DFT results

C₁₀S₄Cl₄ in P-1, No. 2; hybrid DFT (HSE06); calculated band gap 2.32 eV
RbOH·2H₂O in Pmc2₁, No. 26; r2SCAN+rVV10; calculated band gap 5.01 eV
YCoIn₅ in P4/mmm, No. 123; DFT-PBE; calculated band gap 0.00 eV
Ba₂ThHfO₆ in R-3, No. 148; hybrid DFT (HSE06); calculated band gap 5.67 eV